DFT results

## Rb$_{5}$Cl$_{4}$I (space group C2/m, no. 12), (100) slab, 20.5 Å slab
LAK results
CBM depth below vacuum: 0.8 eV

## yttrium selenide fluoride (space group P4/nmm, no. 129), (101) slab, 10.1 Å slab
DFT (LDA) results
CBM depth below vacuum: 3.0 eV

## CoAgCl$_{3}$ (space group Cmc2$_{1}$, no. 36), 2D form, 2 layers thick
HISS results
remark: not the ground state
CBM depth below vacuum: 3.8 eV

## Ga$_{3}$In$_{2}$PAs$_{4}$ (space group Imm2, no. 44), (100) slab, 8.2 Å slab
DFT-PBEsol results
CBM depth below vacuum: 4.0 eV

## YSr$_{2}$SbO$_{6}$ (space group P2$_{1}$/c, no. 14), (010) slab, 5.9 Å slab
DFT-r2SCAN results
CBM depth below vacuum: 2.3 eV

## SnInBr$_{3}$ (space group R$\bar{3}$, no. 148), (10$\bar{1}$1) slab, 12.8 Å slab
DFT-r2SCAN results
CBM depth below vacuum: 3.4 eV

## BiPb$_{2}$ScO$_{6}$ (space group P2$_{1}$/c, no. 14), (010) slab, 11.7 Å slab
DFT-PBEsol results
CBM depth below vacuum: 4.9 eV

## InAl2As3 (space group Pmn21), (100) surface, 4.1 Å film
DFT-PBEsol results
CBM depth below vacuum: 3.8 eV

## Sb$_{6}$SeTe$_{8}$ (space group C2/m, no. 12), 2D form, 2 layers thick
PBEsol+D3(BJ) results
CBM depth below vacuum: 4.5 eV

## CuScSe$_{2}$ (space group C2/m, no. 12), (110) slab, 11.1 Å slab
BEEF-vdW results
CBM depth below vacuum: 4.3 eV

## Sn$_{3}$MgO$_{4}$, neutral V$_\text{Sn}$ (site 1 of 2) in a sheet, calculated in a cell of 32 atoms
DFT-HSE06 results
remark: doubtful
CBM depth below vacuum: 4.1 eV

## CdBeO$_{2}$ (space group I$\bar{4}$2d, no. 122), (110) slab, 6.5 Å slab
r²SCAN+rVV10 results
CBM depth below vacuum: 3.8 eV